DFT results

Task: estimate the HSE06 ΔSCF on r2SCAN+rVV10 geometries result for a surface Al atom (bonded to F and 3 N; 1.7 Å below the adsorbate-free surface's top heavy atom) beside intact adsorbed GaMe3 on AlN (0001) face with adsorbed fluorine (F/top-layer Al atomic ratio = 0.75) (surface coverage 1.00 nm⁻²) (remark: its lab check passed, but had no case like this; the slab has an unscreened polarization field; the slab's own field lowers the top's lines by roughly 0.55 eV against the substrate's; at best metastable, as a reacted form is lower; a bond of the surface opens).
Answer: XPS chemical shift of Al 2p3/2 from the substrate component -0.45 eV